Computed values

N_O in LuCuW2O8 (space group #13) was studied in r²SCAN, against HSE06's band edges, where its depth of the defect's deepest level from the nearer band edge equals 0.25 eV and its dopant acceptor level above the VBM equals 0.25 eV.